Calculated properties

When an isolated neutral B–Co atom pair (head-on impact, CM-frame energies, lowest electronic state obtained) is calculated with scalar-relativistic ωB97M-V (remark: not checked against measurements), the closest-approach distance at 1 eV is 1.271 Å, the closest-approach distance at 3 eV is 1.190 Å, the closest-approach distance at 10 eV is 1.043 Å, the closest-approach distance at 30 eV is 0.872 Å, the closest-approach distance at 100 eV is 0.676 Å and the closest-approach distance at 300 eV is 0.4977 Å.
When the bimolecular gas-phase exchange Si(CH3)4 + AlH3 → SiH(CH3)3 + AlH2(CH3) is calculated with transition-state theory with Eckart tunneling on CCSD(T)//ωB97X-D3(BJ) (remark: not checked against measurements), the decadic logarithm of the reaction rate constant in cm³ per molecule per second at 100 °C in the high-pressure limit is -27.1, the decadic logarithm of the reaction rate constant in cm³ per molecule per second at 200 °C in the high-pressure limit is -24.3, the decadic logarithm of the reaction rate constant in cm³ per molecule per second at 300 °C in the high-pressure limit is -22.4 and the decadic logarithm of the reaction rate constant in cm³ per molecule per second at 400 °C in the high-pressure limit is -21.0.